DFT results

Task: estimate the DFT-HSE06 result for SrCaSn3O8 (Cm).
Answer: calculated band gap 4.19 eV

Task: estimate the DFT-PBEsol result for Ca3CoC4 (C2/m) (+1% biaxial strain in the (100) plane).
Answer: density of states within about 0.2 eV of the Fermi level 0.302 states/eV per atom, energy relative to the unstrained cell 0.813 meV/atom and mean in-plane stress, positive in tension 0.847 GPa

Q: What does PET-OMat-S (machine-learned potential) give for YInSc2Te2 (P4mm) (+0.8% biaxial strain in the (001) plane)?
A: The energy relative to the unstrained cell is 1.111 meV/atom and the mean in-plane stress, positive in tension is 0.792 GPa.

Task: estimate the GFN1-xTB (tight binding) result for Si7C (P-4m2) (+0.5% biaxial strain in the (001) plane).
Answer: energy relative to the unstrained cell 0.437 meV/atom and mean in-plane stress, positive in tension 0.811 GPa

Q: What does DFT-PBEsol give for potassium diiodoaurate(I) (KAuI2) (P63/mmc)?
A: The mean electron effective mass is 0.52 electron masses.

Task: estimate the LDA (VWN) result for Pt2AgZn (P4/mmm) (at 6 GPa).
Answer: calculated band gap 0.00 eV

Task: estimate the PBEsol+DMFT result for TiAgCuSn (F-43m) (on the lattice of TiRhCuSn).
Answer: largest lasting moment of a d shell in the paramagnet 0.457 μB, largest instantaneous moment of a d shell 1.742 μB and mass enhancement of the quasiparticles 1.369

Task: estimate the rSCAN result for L21 MnFe2Ga (Fm-3m) (remark: not the ground state).
Answer: calculated band gap 0.00 eV